Computed values

## B20 AlPt (P2₁3), +2.4% [111] uniaxial strain
MACE-MPA-0 (machine-learned potential) results
volume: 14.8 Å³/atom